{"compound": "Li2TcF6", "space_group": "P42/mnm", "method": "r2SCAN+rVV10", "density [g/cm³]": 3.89, "energy above competing phases [meV/atom]": 6, "cohesive energy [eV/atom]": 4.55}